Computed values

We ran r2SCAN+rVV10 on the etch step SF6(g) → 3 F (each on 1 Hf) + SF3 (near the surface, with no covalent bond to it), where the SF3 is held as a cation (SF6 breaking its S-F bond) on bare (-111) surface of monoclinic HfO2 (1.31 nm² surface cell) (remark: the path was followed in a higher electronic state) and found that its zero-point energy correction to the reaction energy, from separated reactants to product is -0.14 eV.

When an isolated pair of neutral S and Re atoms (lowest electronic state found, relative to the separate atoms) is calculated with scalar-relativistic LDA (remark: not checked against measurements), the interaction potential at an internuclear distance of 0.6 Å is 902.8 eV, the interaction potential at an internuclear distance of 0.7 Å is 531.3 eV, the interaction potential at an internuclear distance of 0.8 Å is 323.0 eV and the interaction potential at an internuclear distance of 0.9 Å is 197.1 eV.

We ran RPBE//rev-vdW-DF2 on W(CH3NCH2)* dissociation to W* + CH3NCH2* over the Si-terminated tetragonal WSi2(112) slab (remark: this method puts whole depositions too far uphill; the surface itself rearranges) and found that its reaction energy with each species adsorbed separately is 1.18 eV.

When H⁻ formation from gaseous SbHCl by electron-induced ion-pair dissociation, leaving SbCl⁺ is calculated with r2SCAN-D4//ωB97X-D3(BJ) (remark: not checked against measurements), the thermochemical threshold at 0 K is 10.28 eV.

We ran transition-state theory on ωB97M-V//r2SCAN+rVV10 on the reaction [C5H7O2]* + RuCp2 → C5H5* + [C5H7O2]Ru(C5H5) (RuCp2 = bis(cyclopentadienyl)ruthenium) at a full inhibitor layer of acetylacetone (enol) (bound by Hacac + NH2* → C5H7O2* + NH3; 3.4 per nm²), less one molecule per cell, on amorphous Si3N4 film surface with NH2 and NH site densities of 4.3 and 4.3 nm⁻², respectively (at a gas pressure of 10 Pa, in a 1.16 nm² simulation cell) (remark: not checked against measurements; from a constrained structure, not a true saddle; its edge-sharing tetrahedra may be unusually reactive; one patch of a glass that a learned potential made; the final products' energy is unknown; the slab has a lower form; with estimated vibrations) and found that its log10 of the site-normalised net rate (s⁻¹) at 150 °C, parallel reactions not considered is -61.4, its log10 of the site-normalised net rate (s⁻¹) at 250 °C, parallel reactions not considered is -49.8 and its log10 of the site-normalised net rate (s⁻¹) at 350 °C, parallel reactions not considered is -41.9.

We ran ωB97X-D3(BJ) on gaseous Pt(CO)3(NH3)⁺ (doublet, cation of: amminetricarbonylplatinum) and found that its charge on the Pt atom from Hirshfeld population analysis (HPA) is 0.33 e, its Hirshfeld group charge per coordinated carbonyl is 0.11 e, its sum of Hirshfeld atomic charges over the NH3 ligand is 0.33 e, its Pt Hirshfeld spin population is 0.51, its minimum Hirshfeld spin population on a single CO ligand is 0.13 and its highest integrated spin density on one carbonyl ligand (Hirshfeld partitioning) is 0.14.

We ran r2SCAN molecular dynamics on a lattice Si atom given an initial recoil energy in silicon (Si) in Fd-3m (primary knock-on atom with 4 bonds to Si, directed along [1 -0.62 0.12], 43° from head-on with a bonded neighbor, aimed 1.0 Å wide of the Si atom 3.7 Å ahead, 144-atom system at 0 K) (remark: not checked against measurements; may be too low, as the damage wasn't relaxed; from the kinematics of one head-on collision with a free atom) and found that its minimum xenon ion kinetic energy to reach the recoil threshold for any stable defect is 28.2 eV and its knock-on threshold Eth (incident electron energy, any stable defect) is 179 keV.

We ran RPBE ΔSCF on r2SCAN+rVV10 geometries on a surface Si atom (bonded to 4 Co and 2 Si, and to C of the adsorbate; 1.4 Å below the adsorbate-free surface's top heavy atom) beside reacted CF2 (split into CF (on Co and Si) and F (on Si)) on clean CoSi2(111) with the surface stacking sequence Si/Co/Si (areal coverage of 0.91 per square nanometer) (remark: its lab check passed, but had no case like this; other products may be lower) and found that its Si 2p3/2 core-electron binding energy (CEBE) from EF on a scale anchored to one measured line is 99.63 eV and its Si 2p3/2 chemical shift referenced to the substrate's own Si 2p3/2 line is 0.14 eV.

We ran r2SCAN+rVV10 on a Si dangling bond (backed by two O and one Si) near the interface of SiO2 on Si(110) (1.4 Å into the amorphous SiO2 from interface 1, total charge 0, reaction: Si• + HF → Si-F + H) (remark: one path at one site in one model; the released atom ends up bonded, not free; more than one step, with one saddle converged; not checked against measurements) and found that its forward reaction barrier is 0.17 eV and its reverse reaction barrier is 1.35 eV.

When the reaction SiH2Cl* + H* → SiH2* + HCl(g) (elimination from an adsorbed fragment; the group's Cl leaves with the other site's H, and its Si atom bonds to that site) at two neighbouring top atoms (C-SiH2Cl and C-H) on (000-1) surface of 4H-SiC with H adsorbed on the remaining sites (0.98 nm² supercell) is calculated with HSE06-D3(BJ)//r2SCAN+rVV10 (remark: its k-points omit Γ, so the gap may be too wide), the slab LUMO energy relative to vacuum after the reaction step (any gaseous product removed) is -1.10 eV.

When perovskite-type SrTiO3 co-doped on the Ti sublattice with 1 Zn and 2 Nb per 4 formula units (stress-free P1 cell, most stable ordering found, pseudocubic frame with a ≤ b ≤ c) is calculated with PBEsol (remark: the same calculation in r2SCAN+rVV10 missed its lab check; the cell is polar, so this may be a frozen ferroelectric's response; omits the quantum motion that keeps real SrTiO3 non-polar), the a-axis soft-mode frequency is 73 1/cm, the soft-mode frequency along the b axis is 60 1/cm, the c-axis soft-mode frequency is 189 1/cm, the a-axis soft-mode contribution normalized to the a-axis ionic dielectric constant is 0.39, the soft-mode fraction of the ionic dielectric constant along b is 0.20 and the fractional soft-mode contribution to ε_ion along c is 0.27.

We ran HSE06 ΔSCF on r2SCAN+rVV10 geometries on an N atom (bonded to 2 C and Al, and to Al of the surface) of intact adsorbed Al(NMe2)3 on a-Al2O3 with OH coverage of 7.2 nm⁻² (areal coverage of 0.90 per square nanometer) (remark: its lab check passed, but had no case like this; one small patch, and a learned potential made the glass; the surface is metastable, as it has a lower form; at best metastable, as a reacted form is lower; a bond of the surface opens) and found that its N 1s XPS peak position on a binding-energy scale zeroed at the adsorbate-free surface's vacuum level and calibrated with one measured line is 403.93 eV.